{"compound": "Y3Sb2Se", "space_group": "Immm", "method": "r2SCAN+rVV10", "width of hyperbolic range [eV]": 0.00, "mean interband ε2 from 800 to 2500 nm": 2.0}
{"compound": "MgPd3In3", "space_group": "R-3m", "method": "r2SCAN", "width of hyperbolic range [eV]": 0.00, "mean interband ε2 from 800 to 2500 nm": 14}
{"compound": "Sc5PdAg4", "space_group": "P4/mmm", "method": "r2SCAN", "width of hyperbolic range [eV]": 0.00, "mean interband ε2 from 800 to 2500 nm": 14}
{"compound": "Ca2Ni3CuSn4", "space_group": "P-4m2", "method": "r2SCAN", "width of hyperbolic range [eV]": 0.00, "mean interband ε2 from 800 to 2500 nm": 29}
{"compound": "Sc3Zr3PdTe2", "space_group": "P-62m", "method": "r2SCAN", "width of hyperbolic range [eV]": 0.05, "mean interband ε2 from 800 to 2500 nm": 29}
{"compound": "InPtPdLa", "space_group": "P-3m1", "method": "r2SCAN", "width of hyperbolic range [eV]": 0.00, "mean interband ε2 from 800 to 2500 nm": 34}
{"compound": "Sn4GaIn", "space_group": "Immm", "method": "r2SCAN", "width of hyperbolic range [eV]": 0.00, "mean interband ε2 from 800 to 2500 nm": 75}
{"compound": "Sn2Ga4PtSr2", "space_group": "I4/mmm", "method": "r2SCAN", "width of hyperbolic range [eV]": 0.00, "mean interband ε2 from 800 to 2500 nm": 38}
{"compound": "CaPd4CuSn2", "space_group": "R-3m", "method": "r2SCAN", "width of hyperbolic range [eV]": 0.00, "mean interband ε2 from 800 to 2500 nm": 14}
{"compound": "SnRhMg", "space_group": "P-62m", "method": "r2SCAN", "width of hyperbolic range [eV]": 0.00, "mean interband ε2 from 800 to 2500 nm": 35}
{"compound": "NbTa2Hf", "space_group": "Immm", "method": "r2SCAN", "width of hyperbolic range [eV]": 0.00, "mean interband ε2 from 800 to 2500 nm": 42}
{"compound": "CaLa3Mg4", "space_group": "Pmmm", "method": "r2SCAN", "width of hyperbolic range [eV]": 0.00, "mean interband ε2 from 800 to 2500 nm": 37}
{"compound": "Ga2AuPtSr", "space_group": "P4/nmm", "method": "r2SCAN", "width of hyperbolic range [eV]": 0.00, "mean interband ε2 from 800 to 2500 nm": 42}
{"compound": "Pd4LaCaSi4", "space_group": "P4/mmm", "method": "r2SCAN", "width of hyperbolic range [eV]": 0.00, "mean interband ε2 from 800 to 2500 nm": 32}
{"compound": "MgNiRh4Al2", "space_group": "P4/mmm", "method": "r2SCAN", "width of hyperbolic range [eV]": 0.00, "mean interband ε2 from 800 to 2500 nm": 33}
{"compound": "PdLaGe3", "space_group": "I4mm", "method": "r2SCAN", "width of hyperbolic range [eV]": 0.00, "mean interband ε2 from 800 to 2500 nm": 30}
{"compound": "Nd5Co21B4", "space_group": "P6/mmm", "method": "r2SCAN", "width of hyperbolic range [eV]": 0.00, "mean interband ε2 from 800 to 2500 nm": 51}
{"compound": "Pd8Si2Se", "space_group": "C2/m", "method": "r2SCAN", "width of hyperbolic range [eV]": 0.00, "mean interband ε2 from 800 to 2500 nm": 36}
{"compound": "Cu2Zr3Hf", "space_group": "P4mm", "method": "r2SCAN", "width of hyperbolic range [eV]": 0.00, "mean interband ε2 from 800 to 2500 nm": 42}
{"compound": "Zn3Ag4CaSr2", "space_group": "P-4m2", "method": "r2SCAN", "width of hyperbolic range [eV]": 0.00, "mean interband ε2 from 800 to 2500 nm": 43}
{"compound": "SnIn3Ag4", "space_group": "Pmm2", "method": "r2SCAN", "width of hyperbolic range [eV]": 0.00, "mean interband ε2 from 800 to 2500 nm": 62}
{"compound": "Sn5Ag", "space_group": "Cmmm", "method": "r2SCAN", "width of hyperbolic range [eV]": 0.00, "mean interband ε2 from 800 to 2500 nm": 72}
{"compound": "PtCoMo2", "space_group": "Pmmm", "method": "r2SCAN", "width of hyperbolic range [eV]": 0.00, "mean interband ε2 from 800 to 2500 nm": 65}
{"compound": "GaZn2La2", "space_group": "C2/m", "method": "r2SCAN", "width of hyperbolic range [eV]": 0.00, "mean interband ε2 from 800 to 2500 nm": 41}
{"compound": "ScMg2In", "space_group": "Amm2", "method": "r2SCAN", "width of hyperbolic range [eV]": 0.00, "mean interband ε2 from 800 to 2500 nm": 36}
{"compound": "AlZn4Cu5", "space_group": "P4/mmm", "method": "r2SCAN", "width of hyperbolic range [eV]": 0.00, "mean interband ε2 from 800 to 2500 nm": 17}
{"compound": "Zn2RhY", "space_group": "Cmcm", "method": "r2SCAN", "width of hyperbolic range [eV]": 0.00, "mean interband ε2 from 800 to 2500 nm": 42}
{"compound": "MgCu4ZnIn2", "space_group": "P4/mmm", "method": "r2SCAN", "width of hyperbolic range [eV]": 0.00, "mean interband ε2 from 800 to 2500 nm": 11}
{"compound": "Zn2Ni3Ca", "space_group": "P6/mmm", "method": "r2SCAN", "width of hyperbolic range [eV]": 0.00, "mean interband ε2 from 800 to 2500 nm": 35}
{"compound": "InCa", "space_group": "Cmmm", "method": "r2SCAN", "width of hyperbolic range [eV]": 0.11, "mean interband ε2 from 800 to 2500 nm": 26}
{"compound": "PdTe", "space_group": "R-3m", "method": "r2SCAN+rVV10", "width of hyperbolic range [eV]": 0.00, "mean interband ε2 from 800 to 2500 nm": 36}
{"compound": "AuCu3Sc4", "space_group": "Pmmm", "method": "r2SCAN", "width of hyperbolic range [eV]": 0.00, "mean interband ε2 from 800 to 2500 nm": 21}